Simulation summary

## SiC (4H polytype, (0001) surface, each top Si singly H-terminated), etch step (*C)3SiH + F(g) → (*C)3Si• + HF(g) (F• taking H), 0.98 nm² cell
HSE06-D3(BJ)//r²SCAN+rVV10 results
remark: this method missed its lab check on barriers; a lower path may exist; no saddle was found; on the hexagonally stacked one of this polytype's two terraces; semilocal DFT tends to lower or remove radicals' barriers
overall energy barrier (largest increase from any state to a subsequent one, including desorption): 0.20 eV

## free-standing (001) slab of polar orthorhombic (Pca21) HfO2 with 12 cation layers, polar axis c, with 1 × (OH⁻ added on the positive face and H⁺ added on the negative face) per 26 Å² cell
r²SCAN+rVV10 results
remark: not checked against measurements
surface stress σ_s parallel to the 5.01 Å side of the cell (+ tensile, − compressive): 2.15 N/m
surface stress f_⊥ (perpendicular to the 5.01 Å cell edge, positive for tension): -0.37 N/m
magnitude of the surface shear stress along the 5.01 Å cell edge: 2.67 N/m

## sublimation 1/2 Al2(C7H13N2)2(Me)4(s) → AlC9H19N2(g) (C7H13N2 has SMILES CC(C)[N-]C1=NCCC1), molecular crystal, space group P21/c, 2 formula units per primitive cell
rev-vdW-DF2 results
remark: this method missed its lab check on differences between like compounds; probably too high, as the crystal has no thermal expansion or disorder
Δ_subS at 298 K and 1 bar: 262 J/(mol K)

## HZO (HfZrO4) [P-1], B on the O site, an ordered alloy, on the 2i site with 1 Hf + 2 Zr + 1 O neighbours at a mean 2.20 Å
r²SCAN with HSE06 band edges results
remark: an unsure finite-size correction; the host's gap may be too narrow
(5+/3+) charge transition level above the VBM: 3.01 eV
(5+/3+) charge transition level below the CBM: 2.37 eV

## nickel monoaluminide (NiAl) [Pm-3m], substitutional Pd on the Ni sublattice at an anti-phase boundary on (110), with a shift of 1/2[1-11], after sliding sideways from the ideal structure
DFT-r2SCAN results
remark: not checked against measurements
segregation energy at the site closest to the fault plane (negative = bound): -0.191 eV

## gas-phase reaction Si(CH3)3(N(CH3)2) + SiF(OSiH3)3 → SiF(CH3)3 + Si(OSiH3)3(N(CH3)2), second reactant: a molecular model of a fluoride; surface modeled: silica
ωB97X-D3(BJ) results
Si-F bond length in the first product (bond formed by the reaction): 1.62 Å
Mayer bond order (MBO) of the newly formed Si–F bond in the first product: 1.07
Hirshfeld atomic charge of silicon in product 1: 0.45 e
r_Si–N (new bond in product 2): 1.69 Å
BO_Mayer(Si–N) of the new bond in product 2: 1.21
Hirshfeld net atomic charge on the silicon atom at the site of reaction in the second product: 0.57 e

## native copper oxide modeled as Cu2O(100) with 5.6 bridging OH nm⁻², MoCl5 adsorbed on a full inhibitor layer of butanethiol (bound by BuSH + OH* → C4H9S* + H2O; 5.6 per nm²), less one molecule per cell,, 1.43 nm² cell
transition-state theory on HSE06-D3(BJ)//r²SCAN+rVV10 results
remark: not checked against measurements; its electronic state is in doubt; with estimated vibrations
molecular desorption activation energy from the local Arrhenius slope at 400 °C: 1.59 eV
lg(k_des/s⁻¹), molecular desorption, T = 250 °C: 2.8
lg(k_des/s⁻¹), molecular desorption, T = 400 °C: 6.3
lg(k_des/s⁻¹), molecular desorption, T = 550 °C: 8.4

## D024 TiPt3 [P6_3/mmc], r2SCAN structure
DFT-HSE06 results
a-axis ρ₀λ figure of merit in the constant-mean-free-path approximation: 193 ×10⁻¹⁶ Ω m²
(ρ₀λ)_c, constant mean free path: 63.6 ×10⁻¹⁶ Ω m²
ρ·λ (constant-MFP model, with ρ taken as 3/Tr σ): 115 ×10⁻¹⁶ Ω m²

## dissociation of adsorbed AlBrCl2 into adsorbed AlCl2 and Br on the Al/Sc-terminated Al3Sc(111) surface
r²SCAN+rVV10//rev-vdW-DF2 results
remark: this method puts whole depositions too far uphill
reaction energy for separately adsorbed reactants and products: -0.22 eV

## the gas-phase dissociative electron attachment e⁻ + GeCl2(NH2) → GeCl(NH2)⁻ + Cl
B2GP-PLYP-D3(BJ)//ωB97X-D3(BJ) results
remark: not checked against measurements
thermochemical threshold at 0 K: 1.41 eV

## the gas-phase dissociation CHF2CF2CH2F⁺ → CH2FCF2⁺ + CHF2, parent molecule: 1,1,2,2,3-pentafluoropropane
ωB97M-V//ωB97X-D3(BJ) results
remark: not checked against measurements
ΔE_diss(0 K): 0.97 eV

## gaseous GeBr2I, name: dibromoiodogermyl radical
B2GP-PLYP-D3(BJ)//ωB97X-D3(BJ) results
remark: not checked against measurements; probably a little low, as the bonds to iodine come out too short
vertical electron affinity: 2.94 eV
vertical detachment energy of the anion: 4.16 eV

## reaction Ru(dmbd)(CO)3* → Ru(CH3C(CH2)C(CH2)CH2)(CO)3* + H* on Ru/Si-terminated CsCl-type RuSi(110), dmbd: 2,3-dimethylbutadiene
harmonic transition-state theory on RPBE//rev-vdW-DF2 results
remark: the reactant is unbound in this method, so this means little
log10 of the rate constant of the forward reaction in s⁻¹ at 200 °C: 1.4
log10 of the rate constant of the forward reaction in s⁻¹ at 300 °C: 3.3
log10 of the rate constant of the forward reaction in s⁻¹ at 400 °C: 4.7

## the aqueous reaction H2O + Sn(OH)3(OSn(OH)3) → Sn(OH)4 + Sn(OH)4, undissociated molecules at 1 mol/L in pure water, no explicit solvent
ωB97M-V/SMD//B3LYP-D4 results
remark: checked against only a few measurements
free-energy change ΔG from reactants to products at 25 °C: -12.3 kJ/mol
ΔE_rxn (electronic): 21.3 kJ/mol

## Zr-doped wurtzite AlN with Zr on 6.25% of cation sites and charge-compensating vacancies on 2.08% of cation sites, (0001) film at -3% biaxial strain, one quasi-random Al44Zr3N48 cell
r²SCAN+rVV10 results
mean Bader charge on Al atoms: 2.50 e
mean Bader charge on Zr atoms: 2.28 e
mean Bader charge on N atoms: -2.44 e

## amorphous SiO2 with 4.1 OH/nm², (cyclopentadienyl)tris(dimethylamido)hafnium adsorbed on a full inhibitor layer of butyltrihydroxysilane (bound by Si(nBu)(OH)3 + H* → SiC4H11O2* + H2O; 2.8 per nm²), 1.45 nm² cell
rev-vdW-DF2//r²SCAN+rVV10 results
remark: not checked against measurements; one patch of a glass that a learned potential made; the slab has a lower form
adsorption energy for molecular (undissociated) adsorption, negative if favorable: -0.88 eV

## two-atom system of uncharged Kr and W in free space, lowest electronic state found, relative to the separate atoms
scalar-relativistic MP2 results
remark: not checked against measurements; lacks spin-orbit coupling, which matters here
interaction energy ΔE_int at 1.1 Å: 142.5 eV
interaction energy ΔE_int at 1.2 Å: 93.35 eV
interaction energy ΔE_int at 1.3 Å: 62.25 eV
interaction energy ΔE_int at 1.4 Å: 42.05 eV
interaction energy ΔE_int at 1.5 Å: 28.04 eV
interaction energy ΔE_int at 1.6 Å: 18.68 eV

## amorphous mixed oxide of indium, gallium and zinc in the atomic proportions 1:3:2, O atom (bonded to 1 In, 1 Ga and 2 Zn; 3.04 Å from the defect) at an O vacancy holding one H (charge -1; as H on metal; the missing O was bonded to 1 Ga and 3 Zn; nearest metals Ga at 1.6 Å, Zn at 1.6 Å, Ga at 2.0 Å, Ga at 3.2 Å and Ga at 3.3 Å)
LAK on r²SCAN geometries results
remark: such values missed their lab check; a learned potential made the glass; it may ionize in a larger cell; metals trap two of the electrons, and in HSE06 such forms are almost never as stable as charge +1
¹⁷O quadrupole coupling constant (C_Q): -2.70 MHz

## CH2CHCC(ads) on CoAl(110) with Al/Co termination
RPBE//rev-vdW-DF2 results
remark: the same calculation in rev-vdW-DF2 missed its lab check
reaction energy of formation from gaseous CH4 and gaseous H2: 5.86 eV

## wurtzite GaN [P63mc], Sb on N's site, charge +1, spin 1/2, about C1 symmetry
DFT-HSE06 results
total spin-up minus spin-down population of the Ga atoms: 0.18 electrons
total spin-up minus spin-down population of the N atoms: 0.43 electrons
total spin-up minus spin-down population of the Sb atoms: 0.39 electrons

## clean Mo(110) surface, adsorbed product of the step WF4* → WF3* + F* (earlier: WF6 dissociates at its bond to F, then the fragment gives F to the face), coverage 0.89 per nm²
r²SCAN on r²SCAN+rVV10 geometries results
remark: the product may have lower forms
work function after adsorption: 5.48 eV

## Mo(PF3)6/Si2Cl6/H2 thermal ALD of MoSi2 (dosed in that order) on Si-terminated t-MoSi2(112) (t = tetragonal), doses: 10 Pa for 2 s then 100 Pa for 10 s then 100 Pa for 10 s, with 5 s purges
a mean-field microkinetic model on r²SCAN+rVV10//rev-vdW-DF2 (worse than guessing on published processes) results
remark: this model missed its lab check; no growth of MoSi2; that may be false, as this functional puts deposition too far uphill
net growth per cycle (GPC) of Mo at 100 °C: 0.00 atoms/nm²
net growth per cycle (GPC) of Si at 100 °C: 0.00 atoms/nm²
net growth per cycle (GPC) of Mo at 200 °C: 0.00 atoms/nm²
net growth per cycle (GPC) of Si at 200 °C: 0.00 atoms/nm²
net growth per cycle (GPC) of Mo at 300 °C: 0.00 atoms/nm²
net growth per cycle (GPC) of Si at 300 °C: 0.00 atoms/nm²

## reaction Ni(tmeda)Cl* → NiCl* + tmeda* on Ni/Si-terminated NiSi(111), tmeda: tetramethylethylenediamine
rev-vdW-DF2 results
nickel-nitrogen distance in the activated complex (bond being broken): 3.28 Å
imaginary frequency of the transition state (magnitude, rigid slab): 56 cm⁻¹
Bader charge on the adsorbate in the transition state (net): -0.75 e
zero-point energy correction to the forward activation energy: -0.07 eV

## bare Ru(0001) surface, ordered monolayer of the alkyne C20H38 (R-C≡CH → RCC* + ½ H2, R = octadecyl)
r²SCAN+rVV10 on rev-vdW-DF2 geometries results
remark: this kind of calculation missed its lab check
most favourable monolayer density in terms of energy per molecule (of 3.97, 4.54 and 5.29): 3.97 molecules/nm²

## the gas-phase dissociation InMe3(NCMe) → InMe2(NCMe) + CH3, NCMe: acetonitrile
r²SCAN-D4//ωB97X-D3(BJ) results
remark: not checked against measurements
dissociation energy at 0 K: 2.51 eV

## hydroxyl-terminated beta-Ga2O3 (010) surface carrying 5.8 OH/nm² at terminal sites and 5.8 OH/nm² at bridging sites, Cl atom (in ClMoO2; bonded to Mo) of the adsorbed product of the step O-H* + MoO2Cl2 → O-MoO2Cl* + HCl, coverage 0.73 per nm²
PBEsol ΔSCF on r²SCAN+rVV10 geometries results
remark: its lab check passed, but had no case like this; the product may have lower forms
Cl 2p3/2 binding energy (referenced to the vacuum level of the adsorbate-free surface, calibrated to one measured line): 204.12 eV

## amorphous In2O3, O atom (bonded to 4 In; 3.36 Å from the defect) at an O vacancy (charge +2; the missing O was bonded to 3 In; nearest metals In at 2.5 Å, In at 2.9 Å, In at 3.2 Å, In at 3.6 Å and In at 3.8 Å)
DFT-r2SCAN results
remark: such values missed their lab check; a learned potential made the glass; includes a lasting rearrangement of the glass
¹⁷O quadrupole coupling constant (C_Q): -2.65 MHz
quadrupole asymmetry parameter η: 0.45

## gas-phase reaction GaH2(NEt2) → GaH3 + EtN=CHMe
PBE0-D3(BJ) results
remark: not checked against measurements
reaction enthalpy at 298 K: 130.3 kJ/mol
molar reaction entropy Δ_rS_m at 298 K and 1 bar: 161 J/(mol K)

## antiparallel-stacked heterobilayer of SnSe2 atop GaSe with the stacking sequence AbbA CbA, sites lettered from the bottom, anions in capitals, strained to a common lattice
r²SCAN+rVV10 results
remark: not checked against measurements
E − E(AbbA BaC): -2.64 meV per unit cell
perpendicular distance between facing atomic planes of neighbouring layers: 3.205 Å
ΔV (top vacuum − bottom vacuum): -45.8 mV
interlayer shear frequency ω_S in the rigid-layer model: 14.3 cm⁻¹
wavenumber of the rigid-layer breathing mode: 24.9 cm⁻¹
Δn_e transferred from the lower to the upper layer: 1.41 ×10¹² cm⁻²

## dissociation of adsorbed BHF2 into adsorbed BHF and F on W(110)
r²SCAN+rVV10//rev-vdW-DF2 results
remark: the same calculation in rev-vdW-DF2 missed its lab check
forward activation barrier from the adsorbed reactant: 0.36 eV
E_TS relative to the gas-phase reactant: -1.20 eV

## scandium rhenium oxide (ScRe2O6) [P2_1/c], r2SCAN structure, axes b < c < a
LAK + Boltzmann transport with a constant mean free path results
remark: the same calculation in r2SCAN missed its lab check; so anisotropic that a polycrystal's value can lie far from the mean
direction-averaged ordinary low-field Hall coefficient R_H at 295 K (negative for electrons): -4.74 ×10⁻¹⁰ m³/C

## Pd_1 on Cu(100), unreacted with the surface
DFT-PBEsol results
remark: the same calculation in r2SCAN+rVV10 missed its lab check
−E_ads, relative to the free atom (positive for stable adsorption): 3.92 eV